At the PET-OMat-S (machine-learned potential) level, LiScAuGa (space group F4̄3m) shows an E_form of -0.64 eV/atom.
Measurements on unstrained HfSe2 (P-3m1) find a band gap of 1.13 eV. At the HSE06+D3(BJ) level, 1T-HfSe2 (space group P-3m1) (+1% uniaxial strain along [0001]) shows a computed electronic band gap of 1.15 eV.